Cu<sub>3</sub>Si<sub>5</sub>P<sub>8</sub> (#25) | DFT (r2SCAN) | total magnetic moment per atom 0.00 Bohr magnetons per atom
Na2Li4Br3Cl3 (P1) | DFT (r2SCAN) | hydrostatic piezoelectric coefficient d<sub>h</sub> 14.0 pC/N | largest shear component of the piezoelectric tensor d<sub>ij</sub> 70.3 pC/N | highest piezoelectric coupling k² for thickness-shear vibration 33.0 %